atomic Cl adsorbed on Ni/Si-terminated NiSi(010) (axes b < a < c)
functional: rev-vdW-DF2
ΔZPVE on adsorption: 0.03 eV
Bader net charge Q_ads: -0.74 e
adsorbate-induced work function change, one adsorbate per 1.16 nm²: 0.14 eV
largest harmonic frequency of the adsorbed species: 303 cm⁻¹

SiH3N(CH3)2 on Si-terminated NbSi2(10-12)
functional: rev-vdW-DF2
remark: some starts fell apart, so it may be short-lived
ΔZPVE on adsorption: 0.03 eV
Bader net charge Q_ads: -0.71 e
adsorbate-induced work function change, one adsorbate per 1.53 nm²: -0.78 eV
largest harmonic frequency of the adsorbed species: 3031 cm⁻¹